[GGA-PBEsol] Ga₇BN₈ [Pm, no. 6]: reciprocal of the direction-averaged inverse hole effective mass = 0.516 m_0, Voigt–Reuss–Hill shear modulus = 120.0 GPa, modulus of elasticity (Hill average) = 300.8 GPa, Poisson's ratio (Hill) = 0.254, calculated Vickers hardness (empirical relation) = 18.12 GPa
[r²SCAN] B-Ta2O5 [C2/c], +1.2% biaxial strain in the (001) plane: reciprocal of the direction-averaged inverse hole effective mass = 4.799 m_0, strain energy E_s = 2.843 meV per atom, mean in-plane stress (negative in compression) = 3.408 GPa
[GGA-PBEsol] TiSi₄C₅ [R3m, no. 160], +1% biaxial strain in the (0001) plane: reciprocal of the direction-averaged inverse hole effective mass = 0.796 m_0, strain energy E_s = 3.402 meV per atom, mean in-plane stress (negative in compression) = 4.977 GPa
[GGA-PBEsol] Sr₂BaCl₆ [P6̄, no. 174], -1.5% biaxial strain in the (0001) plane (remark: doubtful): reciprocal of the direction-averaged inverse hole effective mass = 1.210 m_0
[r²SCAN] alpha-WO₃ [P4/ncc, no. 130] (remark: doubtful): reciprocal of the direction-averaged inverse hole effective mass = 1.811 m_0
[optB88-vdW] ordered AlP₀.₄As₀.₆ [R3m, no. 160]: reciprocal of the direction-averaged inverse hole effective mass = 0.318 m_0
[r²SCAN] In₄B₂As₃Sb₃ [C2, no. 5] (remark: doubtful: the gap is so narrow that the bands may be inverted): reciprocal of the direction-averaged inverse hole effective mass = 0.063 m_0
[PBE+D3] Al₃Ga₂InN₆ [Cm, no. 8], +2.4% biaxial strain in the (010) plane, other dimensions held (remark: doubtful): reciprocal of the direction-averaged inverse hole effective mass = 0.598 m_0
[GGA-PBEsol] Cs₃Cl₂Br [Immm, no. 71], -1.2% uniaxial strain along [100] (remark: doubtful): reciprocal of the direction-averaged inverse hole effective mass = 1.570 m_0
[GFN1-xTB (tight binding)] HfSi5N8 [Pm], +3.6% biaxial strain in the (001) plane: reciprocal of the direction-averaged inverse hole effective mass = 2.421 m_0, strain energy E_s = 24.57 meV per atom, mean in-plane stress (negative in compression) = 8.826 GPa
[GGA-PBE] CdBeSi₂P₄ [I4̄, no. 82]: reciprocal of the direction-averaged inverse hole effective mass = 0.310 m_0, Voigt–Reuss–Hill shear modulus = 51.84 GPa, modulus of elasticity (Hill average) = 128.8 GPa, elastic modulus C11 = 131.8 GPa, elastic modulus C12 = 56.06 GPa
[GGA-PBEsol] BeZn3S4 [P3m1], +2% biaxial strain in the (11-20) plane: reciprocal of the direction-averaged inverse hole effective mass = 0.488 m_0, strain energy E_s = 6.419 meV per atom, mean in-plane stress (negative in compression) = 3.013 GPa
[PBEsol+D3] Zn2SeTe [P3m1]: reciprocal of the direction-averaged inverse hole effective mass = 0.224 m_0, Voigt–Reuss–Hill shear modulus = 21.40 GPa, modulus of elasticity (Hill average) = 57.15 GPa, elastic modulus C11 = 87.17 GPa, elastic modulus C12 = 46.09 GPa
[GGA-PBE] GeSc₂Se₂Te₂ [I4̄m2, no. 119], -1% biaxial strain in the (001) plane: reciprocal of the direction-averaged inverse hole effective mass = 0.234 m_0
[GLLB-SC] NaLiNb2O6 [R3]: reciprocal of the direction-averaged inverse hole effective mass = 3.169 m_0
[DFT-LDA] CdSnGa4O8 [F-43m]: reciprocal of the direction-averaged inverse hole effective mass = 1.038 m_0
[GGA-PBEsol] NbTaLi₂O₆ [R3̄, no. 148]: reciprocal of the direction-averaged inverse hole effective mass = 1.691 m_0, Voigt–Reuss–Hill shear modulus = 99.43 GPa, modulus of elasticity (Hill average) = 244.0 GPa, elastic modulus C11 = 270.4 GPa, elastic modulus C12 = 51.84 GPa
[GFN1-xTB (tight binding)] Mo₃WS₄Se₄ [Pm, no. 6] (remark: doubtful: it relaxed to a cell whose proportions differ from the given one's by over 8%): reciprocal of the direction-averaged inverse hole effective mass = 0.902 m_0
[GFN1-xTB (tight binding)] AlB₇N₈ [Imm2, no. 44], at 8 GPa: reciprocal of the direction-averaged inverse hole effective mass = 1.512 m_0
[GGA-PBEsol] ZnMnO₃ [R32, no. 155], +3% biaxial strain in the (0001) plane (remark: doubtful): reciprocal of the direction-averaged inverse hole effective mass = 5.084 m_0, strain energy E_s = 18.11 meV per atom
[r2SCAN+D4] Ga₂Al₂P₃As [Pm, no. 6], +1.6% uniaxial strain along [100]: reciprocal of the direction-averaged inverse hole effective mass = 0.321 m_0
[PBE+D3(BJ)] MgCaCl₄ [C2/m, no. 12], C2/m order with 50% unlike pairs: reciprocal of the direction-averaged inverse hole effective mass = 1.337 m_0, Voigt–Reuss–Hill shear modulus = 10.44 GPa, modulus of elasticity (Hill average) = 26.42 GPa, Γ-point frequency of the computational cell's topmost phonon branch = 341.7 cm⁻¹, energy relative to the ordered P3̄m1 structure = -10.55 meV per atom
[GGA-PBE] ZnCd₂BeSe₄ [Pm, no. 6]: reciprocal of the direction-averaged inverse hole effective mass = 0.275 m_0
[BLYP] Zr₂PbSrO₆ [Amm2, no. 38]: reciprocal of the direction-averaged inverse hole effective mass = 0.740 m_0